## FeCo$_2$Al$_4$ (space group I4/mmm, #139)
DFT-PBEsol results
density of states within about 0.4 eV of the Fermi level: 0.484 states/eV per atom
spin polarisation near the Fermi level: 1.39 %
largest spin moment on one atom: 0.063 μB

## Mg$_8$In (space group I4/mmm, #139)
BLYP results
density of states within about 0.4 eV of the Fermi level: 0.402 states/eV per atom

## LuSc$_3$Ge$_4$ (space group Cm, #8)
DFT-r2SCAN results
density of states within about 0.4 eV of the Fermi level: 0.458 states/eV per atom
shear modulus (Hill average): 62.91 GPa
Young's modulus (Hill average): 154.7 GPa
energy of mixing from ScGe and LuGe in the Cmcm structure: 6.988 meV/atom
Poisson's ratio (Hill average): 0.230
longitudinal speed of sound in a polycrystal: 5.305 km/s

## 1T-TaS2 (space group P-3m1), Sn substituting for Ta, 1 in 18
HSE06+D3(BJ) results
remark: doubtful: the cells may differ in a second way, such as a distortion that only some of them made, so their differences needn't come from the stated change
density of states within about 0.4 eV of the Fermi level: 0.316 states/eV per atom

## SrMg$_9$Pd$_3$ (space group P-1, #2), neutral palladium vacancy (next to 8 Mg and 2 Pd), 26-atom cell
mBEEF results
density of states within about 0.4 eV of the Fermi level: 0.457 states/eV per atom

## CsCl-type iron monoaluminide, aluminum-site ruthenium, 1 in 16
v2-sregTM results
density of states within about 0.4 eV of the Fermi level: 1.036 states/eV per atom
spin polarisation near the Fermi level: -56.49 %
largest spin moment on one atom: 1.000 μB

## Mg$_2$Y (space group I4$_1$/amd, #141), yttrium-site lutetium, 1 in 8
DFT-PBEsol results
density of states within about 0.4 eV of the Fermi level: 0.971 states/eV per atom

## Sc2Co12P7 (space group P-6), neutral Co-on-Sc antisite (12-fold site), 42-atom cell
DFT-r2SCAN results
remark: doubtful: the average over energy may be far from the value at the Fermi level itself, and can even change the other way
density of states within about 0.4 eV of the Fermi level: 0.507 states/eV per atom
spin polarisation near the Fermi level: -5.18 %

## Al$_3$BN$_2$P$_2$ (space group P3m1, #156), neutral hydrogen in an interstitial position, 32-atom cell
DFT-HSE06 results
density of states within about 0.4 eV of the Fermi level: 0.045 states/eV per atom

## ZrCuGeAs (space group P4/nmm, #129), copper-site silver, 1 in 8
r2SCAN+rVV10 results
density of states within about 0.4 eV of the Fermi level: 0.161 states/eV per atom

## Heusler FeCo$_2$Ge, cobalt-site gallium, 1 in 16
BEEF-vdW results
density of states within about 0.4 eV of the Fermi level: 1.030 states/eV per atom
spin polarisation near the Fermi level: -65.26 %
net spin moment of the cell: 42.91 μB
largest spin moment on one atom: 2.867 μB

## TiPdIn (space group P63/mmc), neutral Pd-on-Ti antisite, 36-atom cell
r2SCAN+SOC results
density of states within about 0.4 eV of the Fermi level: 0.640 states/eV per atom